Computed values

Au3 Fe2 Ge1 (space group #194)
functional: DFT-LDA
remark: doubtful: it includes the strain energy of another functional's geometry
formation energy: 0.54 eV/atom

Mn1 Ni2 Ta1 (space group #123)
functional: DFT (PBEsol)
formation energy: -0.24 eV/atom

P1 Sb2 Sc4 Te1 (space group #123)
functional: DFT (PBEsol)
formation energy: -1.12 eV/atom

Cu1 Ni3 O1 (space group #221)
functional: BEEF-vdW
formation energy: -0.12 eV/atom

Fe3Pd4Si (space group I4/mmm)
functional: DFT (PBEsol)
remark: not the ground state
formation energy: -0.14 eV/atom

Ga1 Li2 Se4 Tl1 (space group #39)
functional: DFT (PBEsol)
formation energy: -0.71 eV/atom

Cd1 Hg1 Se4 Sn2 (space group #10)
functional: BLYP
remark: doubtful: it includes the strain energy of another functional's geometry
formation energy: -0.33 eV/atom

MnRh2Cd4 (space group P4/mmm)
functional: BEEF-vdW
formation energy: 0.01 eV/atom